compound  symmetry  system  theory  remark  result
L12 Ni₃Ge  -  +0.8% uniaxial strain along [111]  HSE  without LO-TO splitting  highest zone-center phonon frequency 299 cm⁻¹
Hf₂CuSb₃  P4̄m2  -  PET-OMAD-S (machine-learned potential)  without LO-TO splitting  highest zone-center phonon frequency 168 cm⁻¹
In₄AsSb₃  Pmm2  +2% biaxial strain in the (001) plane, other dimensions held  PBE0  -  computed band gap 0.54 eV
MgSrNBr  R3̄m  -  GGA-PBEsol  -  elastic constant C13 29.40 GPa; elastic constant C33 119.4 GPa; elastic constant C44 24.60 GPa; Poisson's ratio (Hill average) 0.275; longitudinal speed of sound in a polycrystal 4.842 km/s; transverse speed of sound in a polycrystal 2.698 km/s